First-principles data

Formula; Space group; Case; Method; Remark; Result
IrVHf; Imma; -; DFT-r2SCAN; -; magnetic moment per atom 0.00 μB per atom
NiAs-type ScTe; P63/mmc; -; r²SCAN, from the optical spectrum; -; Drude plasma energy ħω_p 3.24 eV
Sc3Si5; P-62m; (20-21)-oriented surface; DFT-r2SCAN; -; surface formation energy 1.17 J/m2
Cu2CaO2; I4_1/amd; -; r²SCAN+U+rVV10; -; bulk modulus B 98 GPa
In2NiY; Cmcm; -; linear response in r²SCAN; -; electron-phonon interaction constant λ 0.25
NbEuNaKO5; P4/nmm; -; DFT-HSE06; -; calculated minimum direct band gap 3.50 eV
Sr2Mg16In; Cm; -; DFT-r2SCAN; -; magnetic moment per atom 0.00 μB per atom
HfAgF6; C2/m; -; DFT-r2SCAN; -; "D_calc 4.65 g/cc; ΔE vs. competing phases 76 meV/atom; cohesive energy E_c 4.78 eV atom⁻¹"
CuErSe2; P3m1; -; r²SCANh; 4f levels left out; "calculated minimum direct band gap 2.48 eV; bandgap calculated with spin–orbit coupling (SOC) 1.93 eV"
Mn3Fe3(PO4)4; P-1; (02-1) surface; DFT-r2SCAN; -; ionisation energy 4.22 eV
CoSrBaN2; C2/m; temperature: 300; DFT-HSE06; without scattering by spins; "κ_ph at 300 K along the most thermally conductive direction, from the BTE at the HSE06 level 1.84 W/mK; direction-averaged LTC in the isotopically pure limit at 300 K (phonon BTE at the HSE06 level) 1.52 W/mK; κ_L along a at 300 K (HSE06, BTE) 1.41 W/mK; lattice thermal conductivity along the b axis at 300 K from the Boltzmann transport equation with HSE06 1.47 W/mK; HSE06 lattice thermal conductivity κ_lat in the c direction at 300 K from the phonon Boltzmann equation 1.32 W/mK"
CrInF6; R-3; -; Boltzmann equation in the hybrid HSE06; -; "off-diagonal fraction κ_OD/κ_L at 300 K from phonon Boltzmann transport at the HSE06 level 7.10 %; average phonon linewidth-to-frequency ratio at 300 K from the Boltzmann transport equation with HSE06 2.95 %"